{"formula": "Sr2BN2Cl", "sg": "No. 62", "xc": "diffusion Monte Carlo on cohesion (with LDA's fixed nodes)", "cohesive energy E_coh from diffusion quantum Monte Carlo [eV/atom]": 5.14}
{"formula": "Au5Tl", "sg": "No. 191", "xc": "r²SCAN", "ρ [g/cc]": 15.66, "energy relative to competing phases [meV/atom]": 18, "cohesive energy per atom [eV/atom]": 3.20, "N(EF) [per eV per atom]": 0.47}